According to r2SCAN+rVV10, tris(acetylacetonato)ruthenium adsorbed on a full inhibitor layer of bis(dimethylamino)dimethylsilane (bound by SiMe2(NMe2)2 → SiC6H17N2* + ½ H2; 1.9 per nm²), less one molecule per cell, on bare Ru(0001) (1.57 nm² cell) (remark: it binds more strongly between the inhibitors) has a d_min(H_molecule–Ru_surface) of 2.66 Å, a h(Ru) of the precursor above the uppermost heavy atom of the unperturbed layer of 1.8 Å and an adsorbate net charge from Bader analysis of -0.25 e.